DFT results

* Si: silicon with 1 Cu, 1 Si and 2 H added, in charge state +1, structure 7d1cb1: PBEsol energy relative to the initial configuration -1.50 eV
* HfO2: monoclinic HfO2 with 2 O added, in charge state −2, structure 9e8988: PBEsol energy relative to the initial configuration -0.16 eV